- rhombohedral Li<sub>3</sub>Ca<sub>3</sub>Nd<sub>3</sub>Mg<sub>17</sub>Zn<sub>3</sub> [R3m]: r2SCAN meta-GGA (remark: 4f moments left out; the magnetic order is undecided) net spin moment 0.01 μB/atom
- La2BiSe [R-3m]: r²SCAN+rVV10 net spin moment 0.00 μB/atom
- trigonal PbCdTeO<sub>6</sub> [P312]: r2SCAN meta-GGA net spin moment 0.00 μB/atom
- tetragonal YThO<sub>3</sub>I [P4/nmm]: r2SCAN meta-GGA net spin moment 0.00 μB/atom
- Zn2AlPN4 [Pmn21]: HSE06 hybrid DFT net spin moment 0.00 μB/atom
- orthorhombic Ho<sub>3</sub>Ir [Pnma]: r2SCAN meta-GGA (remark: 4f moments left out) net spin moment 0.00 μB/atom
- HgCd7Te8 [F-43m]: HSE06+D3 net spin moment 0.00 μB/atom
- monoclinic Mn<sub>2</sub>Fe<sub>7</sub>Si<sub>3</sub> [P2<sub>1</sub>/m]: r2SCAN meta-GGA net spin moment 1.89 μB/atom
- monoclinic RbHf<sub>4</sub>Ta<sub>2</sub>N<sub>9</sub> [C2/m]: r2SCAN meta-GGA net spin moment 0.00 μB/atom
- trigonal Ni<sub>5</sub>Al<sub>4</sub>Sn<sub>2</sub> [P-3m1]: r2SCAN meta-GGA net spin moment 0.00 μB/atom
- Ni2Rh2Ga3Sn2 [P4/nmm]: r2SCAN meta-GGA net spin moment 0.00 μB/atom
- trigonal ZrTe<sub>2</sub> [P-3m1]: vdW-DF-cx net spin moment 0.00 μB/atom